We ran RPBE on C diffusion along the Σ7 (321)[-111] symmetric tilt grain boundary in bcc Mo (remark: the same calculation in r2SCAN missed its lab check) and found that its ΔE_seg (reference: most stable solute site in bulk Mo, negative = segregation favored) is -1.62 eV.